| crystal | symmetry | system | method | remark | E_surf [J/m^2] |
|---|---|---|---|---|---|
| ordered Hg0.5Zn0.5Te | P-4m2 | (0 0 1)-oriented surface | r2SCAN+rVV10 | may be polar | 1.10 |
| Dy2Hg3 intermetallic | R-3m | (01-18)-oriented surface | r2SCAN | - | 0.95 |